Crystal  Symmetry  Functional  Energy of formation [eV/atom]
spinel Rh<sub>2</sub>MgO<sub>4</sub>  #227  DFT-r2SCAN  -1.50